First-principles data

fluorinated monoclinic HfO2(-111), with 18.3 F per nm², after adding 3.1 HF per nm², one impact of a neutral 25 eV Ar atom, incident along the normal, on a line that passes 1.60 Å from F 2.5 Å below the top and 0.76 Å from F 3.6 Å below the top, slab at 0 K; r2SCAN molecular dynamics (remark: not checked against measurements; one trajectory, not a mean); number of the slab's bonds left broken (between the atoms that remain, after relaxing): 0.00; number of new bonds in the slab (between the atoms that remain, after relaxing): 1